| Crystal | Symmetry | System | Theory | Remark | Result |
|---|---|---|---|---|---|
| atomic I adsorbate on Si-terminated TaSi2(10-12) with a preadsorbed Si density of 7.9 per nm² | - | 1.53 nm² cell | r2SCAN+rVV10//rev-vdW-DF2 | the same calculation in rev-vdW-DF2 missed its lab check on clean surfaces; the surface itself rearranges | surface binding energy of the adsorbate, E_b (negative if bound) -2.54 eV; adsorption energy relative to that on the clean surface (positive = destabilized) 0.27 eV |
| Sr/Ge co-doped rocksalt AlN with 4.17% Sr and 4.17% Ge on the cation sites | - | stress-free, one quasi-random Al44Sr2Ge2N48 cell | DFT (PBEsol) | the same calculation in r2SCAN+rVV10 missed its lab check | relative energy (wurtzite phase = 0) 318.7 meV per formula unit |
| Rh(C2H4)2(acac)/purge/O3/purge/H2/purge cycle for thermal ALD of Rh on Rh(100) | - | doses: 10 Pa for 2 s then 100 Pa for 10 s then 100 Pa for 10 s, with 5 s purges, acac: acetylacetonate | a mean-field microkinetic model on optB88-vdW//rev-vdW-DF2 (worse than guessing on published processes) | this model missed its lab check; the model has no sink for the precursor's carbon, so any that stays limits growth; saturation is unsure, as dense layers rebuild the surface; self-limited growth | net per-cycle Rh growth at 100 °C 1.9 atoms/nm²; net per-cycle Rh growth at 200 °C 1.9 atoms/nm²; net per-cycle Rh growth at 300 °C 1.5 atoms/nm²; net per-cycle Rh growth at 400 °C 1.5 atoms/nm² |
| *NH3 + *F → *NH2 + *HF on the mixed Si/Ti-terminated Ti5Si3(0001) surface | - | - | r2SCAN+rVV10//rev-vdW-DF2 | not checked against measurements; run without spin, with rev-vdW-DF2's change with spin added; the program warned about an electronic state | reaction energy E_rxn, non-interacting separate adsorbates 1.86 eV |
| aqueous cleavage of the Si-O bond of Si(OH)3-OB(OH)3⁻ (a cluster model of borosilicate glass) by two HF | - | 3 further explicit waters, etchant at 1 mol/L, its parts already together, associative path | ωB97M-V/C-PCM//B3LYP-D4 | this method missed its lab check | Gibbs free energy of association of the separated reactants into the reactant complex at 25 °C -24.2 kJ mol⁻¹; ΔG‡(TS1) vs. separated reactants (Si–F formation, 25 °C) 18.9 kJ mol⁻¹; free-energy difference at 25 °C (first intermediate, an adduct, minus separated reactants) 14.4 kJ mol⁻¹; relative free energy of the second transition structure (H transfer) at 25 °C, with the sum of the isolated reactants set to zero 28.3 kJ mol⁻¹; relative free energy at 25 °C of the adduct formed as the second intermediate, with the sum of the isolated reactants set to zero -18.0 kJ mol⁻¹; relative Gibbs energy of TS3 (Si-O scission, 25 °C, separated reactants = 0) -2.3 kJ mol⁻¹ |
| F-modified Si(100) (13.5 F nm⁻² added to the bare p(2×2) buckled-dimer reconstruction) | - | one impact of a neutral 15 eV Ar atom, incident along the normal, aimed at a point 0.1 Å from the middle of the widest gap between the top atoms, on a line that passes 1.44 Å from F 0.5 Å below the top and 0.89 Å from Si 3.5 Å below the top, slab at 0 K, at the moment of the greatest force on the projectile | r2SCAN+rVV10 on r2SCAN geometries | not checked against measurements; one trajectory, not a mean | potential energy referenced to the undisturbed surface and a distant projectile 9.79 eV |
| interstitial-type O defect near the boundary of non-crystalline Al2O3 on non-crystalline In3GaZn2O8 | - | 3.6 Å into the amorphous Al2O3 from interface 1, bonded to 1 Al + 1 In + 1 O at charge +1, bonded to 3 Al at charge -2 | hybrid DFT (HSE06) | one site in one model; a metastable level; not converged with the cell's size; this method missed its lab check; includes rebonding | mass-weighted distortion ΔQ (-1/-2) 14.2 amu^½ Å |
| vacancy on the C sublattice near the nitrided SiO2/4H-SiC interface on the polar faces | - | 3.2 Å into the 4H-SiC from interface 2, the C face, (000-1), of 4H-SiC against nitrided SiO2, at a site bonded to 4 Si | HISS | one site in one model; shallow levels aren't counted; includes a wider rearrangement of the stack; the carrier is trapped on other atoms nearby; involves a charge that breaks a bond of the interface's own | stable charge state at the VBM of 4H-SiC 2 e; stable charge state at the CBM of 4H-SiC -2 e |
| bilayer of GaSe-type Ga2SeTe (Se-Ga-Ga-Te from the bottom) on ZrSe2 in AbC BaaB stacking | - | sites lettered from the bottom, anions in capitals, strained to a common lattice | r2SCAN+rVV10 | not checked against measurements | energy relative to AbC AccA stacking 12.04 meV per unit cell; distance from the top atomic plane of the lower layer to the bottom atomic plane of the upper layer 3.238 Å; dipole potential step (upper vacuum relative to lower vacuum) 312.5 mV; interlayer shear mode of rigid layers 11.6 1/cm; interlayer breathing mode frequency in the rigid-layer approximation 26.0 1/cm; net electron gain of the top layer from the bottom layer 0.59 ×10¹² cm⁻² |
| V_O defect in the interface region of HfSiO4 on Si(001) | - | 2.9 Å into the amorphous HfSiO4 from interface 2, the lower (001) face of Si against HfSiO4, at a site bonded to 3 Hf | HISS | one site in one model; includes a wider rearrangement of the stack; the carrier is trapped on other atoms nearby; not converged with the cell's size; a lower structure may be missing; the same calculation in HSE06 missed its lab check | effective U for charge state +1 -1.28 eV |
| Si-H bond cleavage of cluster SiH(GeH3)2-H (SiGe model) by F⁻(aq) with NH4⁺(aq) | - | 3 further explicit waters, etchant at 1 mol/L, its parts already together, associative path | ωB97M-V/C-PCM//B3LYP-D4 | this method missed its lab check | effective activation Gibbs energy at 25 °C (maximum rise above the lowest preceding minimum, reactants included) 99.3 kJ mol⁻¹; log10 of the Eyring rate constant per bond (s⁻¹) at 25 °C and 1 M preassociated etchant -4.6 |
| CaF2 | Fm-3m | interstitial Ni, in the lowest form on its migration path | hybrid DFT (HSE06) | not checked against measurements | relaxation volume of the defect with charge 0 24.8 Å3 |
| GaSb | F-43m | in compression along [111], other stresses relaxed | DFT (r2SCAN) | - | stored elastic energy at 12% strain in compression 138.1 meV atom⁻¹; stored elastic energy at 14% strain in compression 187.1 meV atom⁻¹ |
| ordered Hf0.5Zr0.5O2 | Pc | point defect S_O, polar orthorhombic phase, Hf and Zr in alternate (001) planes, charge -1, at a 3-fold site of O, C1 symmetry | HSE06 at r2SCAN's lattice | - | average S–Zr bond length over 2 bonds to the defect S 2.391 Å |
| Zn at the Σ5 (310)[001] symmetric tilt grain boundary in fcc Ir | - | substituting for Ir, 4.28 solute atoms per nm² | LAK + Landauer transport | the same calculation in r2SCAN missed its lab check on pure metals' clean boundaries; the solute changed the boundary's structure; may not be converged | increase in resistance-area product over the clean boundary -0.057 fΩ m²; area-specific resistance 0.763 fΩ m²; electron reflection coefficient R (mean) 60.6 %; Landauer conductance divided by cross-sectional area 0.7945 ×10¹⁵ S/m² |
| β-Si3N4(0001) with 6.0 NH2 and 6.0 NH per nm² | - | C atom (in a molecule with no bond to the surface; bonded to O and 3 C; C-O 1.43 Å, C-C 1.52 to 1.53 Å; one of 3 alike) of intact adsorbed Hf(OtBu)4, coverage 0.67 per nm² | r2SCAN ΔSCF on r2SCAN+rVV10 geometries | its lab check passed, but had no case like this | C 1s BE (vs. E_vac of the adsorbate-free surface, one-point calibration to experiment) 291.08 eV |
| amorphous indium gallium oxide with an atomic In:Ga ratio of 1:5 | - | O atom (bonded to 1 In and 2 Ga; 3.63 Å from the defect) (the lower in coupling of 2 such) at an O vacancy (charge 0; the missing O was bonded to 3 Ga; nearest metals Ga at 1.4 Å, Ga at 1.6 Å, Ga at 2.8 Å, Ga at 3.2 Å and Ga at 3.4 Å) | HSE06 on r2SCAN geometries | such values missed their lab check; a learned potential made the glass | oxygen-17 quadrupolar coupling C_Q -3.62 MHz |
| hydroxylated HfO2(-111) of the monoclinic phase, with 2.3 terminal and 2.3 bridging OH groups per nm² | - | reaction O-H* + SiH(NMe2)3 → O-SiH(NMe2)2* + HNMe2 (first ligand exchange), 1.31 nm² cell | r2SCAN+rVV10 | - | zero-point energy correction to the activation barrier from the adsorbed state -0.02 eV; ΔZPE‡ relative to the separated reactants 0.02 eV; zero-point energy correction to the adsorption energy before reaction 0.04 eV |
| amorphous indium gallium oxide with an atomic In:Ga ratio of 3:1 | - | In atom (with a share of the trapped electrons; neighbours O at 2.10, 2.15 and 2.24 Å; nearest metal In at 2.95 Å; 3.26 Å from the defect) at interstitial H (charge -1; as a hydroxyl; nearest metals Ga at 2.3 Å, In at 2.7 Å, In at 2.8 Å, In at 2.9 Å and In at 3.1 Å) | LAK ΔSCF on r2SCAN geometries | not checked against measurements; a learned potential made the glass; metals trap two of the electrons, and in HSE06 such forms are almost never as stable as charge +1; includes a lasting rearrangement of the glass; without the cell's charged background, about 0.2 eV higher per unit of positive charge | In 3d core-level shift (CLS) from the mean In binding energy in the pristine film -0.14 eV |
| amorphous In-Ga-Zn oxide (In:Ga:Zn = 3:1:1) | - | H atom (of a hydroxyl; nearest O at 0.993 and 1.82 Å; its O has In at 2.17 Å (which has 5 O), In at 2.37 Å (6 O), In at 2.55 Å (6 O)) at interstitial H (charge +1; as a hydroxyl; nearest metals In at 2.4 Å, Zn at 2.6 Å, In at 2.6 Å, In at 2.9 Å and Ga at 3.0 Å) | HSE06 on r2SCAN geometries | such values missed their lab check, which had only other elements; a learned potential made the glass | C_Q(²H) 0.214 MHz; electric field gradient asymmetry parameter 0.12 |
| α-cristobalite SiO2(101) with 4.9 single silanols per nm² | - | band of the bend of OH bonded to Si (mixed with the Si-O stretch of OH bonded to Si; motion of the slab's own bonds; the higher in wavenumber of 2 such; 4 modes per cell) at the reacting site before the step O-SiMe3* + WF6 → O-WF5* + SiMe3F (earlier: SiMe3(NMe2) binds at O-H and loses NMe2 as HNMe2), 1.6 nm² cell | DFT (PBEsol) | not checked against measurements; rough, from few k-points | in-plane IR intensity per cell (x + y) 340 km/mol |
| a regular Si-Si bond near the interface of SiO2 on Si(001) (model 3) | - | 1.6 Å into the Si from interface 1, total charge 0, reaction: Si-Si + H2S → Si-SH + H-Si | HSE06 + transition-state theory with a kT/h prefactor | one path at one site in one model; an end point may not be fully relaxed; more than one step, with one saddle converged; not checked against measurements | log₁₀ of the forward reaction rate (s⁻¹) including zero-point energy at 125 °C -13.6; log₁₀ of the forward reaction rate (s⁻¹) including zero-point energy at 400 °C -2.5 |
| clean W(110) surface | - | band of the Mo-O stretch of O bonded to Mo and two W (mixed with the symmetric W-O stretch of O bonded to Mo and two W; one mode per cell) at the reacting site before the step MoO2Cl* → MoO2* + Cl* (earlier: MoO2Cl2 dissociates at its bond to Cl), 1.1 nm² cell | r2SCAN+rVV10 | not checked against measurements; other bonds also changed, which the equation doesn't show | surface-normal component of the infrared intensity per cell 0.0 km/mol |
| the gas-phase ligand exchange Sc(Me-amd)Cp2 + Si2H6 → ScHCp2 + CH3NC(CH3)N(CH3)SiH2SiH3 | - | Me-amd: N,N'-dimethylacetamidinate | PW6B95-D3(BJ)//ωB97X-D3(BJ) | not checked against measurements | enthalpy of reaction at 298 K 144.0 kJ mol⁻¹ |
| A-lanthanum(III) oxide | - | Si_La–Sr_La pair, charge +1, spin 1/2, about C1 symmetry, nucleus: Sr with 6 O at 2.40 to 2.78 Å, part of the defect, 5.51 Å from the atom with the most spin | hybrid DFT (HSE06) | a lower, rearranged state exists | nuclear quadrupole coupling constant of ⁸⁷Sr 82.3 MHz; asymmetry parameter η 0.09; Voronoi spin population of the atom 0.000 electrons |
| gas-phase dissociative electron attachment e⁻ + Hf(OMe)4(OMe2) → Hf(OMe)4⁻ + Me2O | - | - | B2GP-PLYP-D3(BJ)//ωB97X-D3(BJ) | not checked against measurements | minimum energy thermochemically required for the reaction at 0 K 1.34 eV |
| W(110)/m-HfO2(010)/W(110) stack with 5.6 extra O atoms per nm² | - | O atom (bonded to 1 W at 1.96 Å and 2 Hf at 2.04 to 2.36 Å; 2.4 Å from the defect's centre; 2.2 Å into the monoclinic HfO2(010) from the electrode's outer plane) at interstitial O (1.3 Å outside the electrode's outer plane) in a stack | r2SCAN ΔSCF | atoms' shifts narrowly missed their lab check; one small model of the interface; the shift's zero is unsure by a few tenths of an eV | O 1s BE shift (zero at the mean line of defect-free monoclinic HfO2(010), 3–5.5 Å from the metal) -1.04 eV |
| Al-Re compound Al6Re | Cmcm | 0.2 at.% excess Al | PBEsol + dilute-defect thermodynamics | the same calculation in r2SCAN missed its lab check on diffusion in compounds; a lower path may exist | effective Arrhenius activation energy at 300 °C for interstitial diffusion of Re along [010], defect formation included 5.12 eV |
| trinickel silicide | Pm-3m | point defect Zn_Si, rich limits set by the pure elements or spontaneous vacancies, ignoring other compounds | PBEsol on r2SCAN geometries | not checked against measurements | heat of solution of bulk zinc at the Ni-rich limit -0.55 eV; heat of solution of bulk zinc at the Si-rich limit 1.57 eV |
| reactant complex of the gas-phase ligand exchange MoH2(EtCp)2 + Zn(C2H5)2 → MoH(C2H5)(EtCp)2 + ZnH(C2H5) | - | singlet | PBE0-D3(BJ)//ωB97X-D3(BJ) | not checked against measurements | H − H(separated reactants) at 298 K -51.5 kJ mol⁻¹ |
| anatase (titania) | - | point defect Cu_Ti, net spin 2 μB at charge -1 and 1 μB at charge -2 | DD-r2SCAN | such values missed their lab check | vertical luminescence energy for conduction-band electron capture, initial defect charge -1 1.06 eV; Franck-Condon photoionization energy for electron release from charge -2 3.10 eV |
| copper (100) surface, bare before adsorption, with 15.8 × 10¹⁴ F atoms/cm² adsorbed | - | reaction F(g) → F(surface), 1.01 nm² cell | r2SCAN+rVV10 | this method missed its lab check; a rebuilt layer, which a real surface needn't reach | integral reaction energy at this coverage, averaged from zero coverage -3.86 eV |